DFT results

titanium(IV) oxide-B | DFT (LDA) (remark: doubtful: it includes the strain energy of another functional's geometry) | E − E_anatase: 4.76 meV atom⁻¹